First-principles data

WMo3Se5Te3 (Pm), neutral Se vacancy defect (Vac_Se) (site 3 of 5), supercell size: 24 atoms by rVV10 → theoretical highest occupied to lowest unoccupied eigenvalue gap 0.157 eV
InGa3P3Sb (P3m1), Ge at the Ga position (Ge_Ga) (next to 1 P and 3 Sb), 1-in-12 replacement by optPBE-vdW → theoretical highest occupied to lowest unoccupied eigenvalue gap 0.000 eV
Y5Sc3Sb8 (R-3m) by DFT (r2SCAN) → theoretical highest occupied to lowest unoccupied eigenvalue gap 0.000 eV
In5GaSb6 (P1), Sn at the In position (Sn_In) (site 2 of 3), 1-in-15 replacement by hybrid DFT (HSE06) → theoretical highest occupied to lowest unoccupied eigenvalue gap 0.000 eV
delafossite copper gallium oxide, Cr at the Cu position (Cr_Cu), 14.3% Cr doping by DFT (LDA) → theoretical highest occupied to lowest unoccupied eigenvalue gap 0.000 eV
Ca3Bi2Sb (P63/mcm), Ti at the Ca position (Ti_Ca), 16.7% Ti doping by SOGGA → theoretical highest occupied to lowest unoccupied eigenvalue gap 0.000 eV
LiLa2FeO6 (R-3), Br substituting for Li, 1 in 4 by hybrid DFT (HSE06) (remark: not the ground state) → theoretical highest occupied to lowest unoccupied eigenvalue gap 1.694 eV, total magnetic moment per cell 14 μB, largest local magnetic moment (spin contribution) 3.361 μB
cubic tin telluride, W at the Sn position (W_Sn), 1-in-16 replacement by hybrid DFT (HSE06) (remark: doubtful: the moment doesn't fit the electron count, so bands are partly filled on this k-mesh) → theoretical highest occupied to lowest unoccupied eigenvalue gap 0.000 eV, total magnetic moment per cell 3.75 μB, largest local magnetic moment (spin contribution) 2.613 μB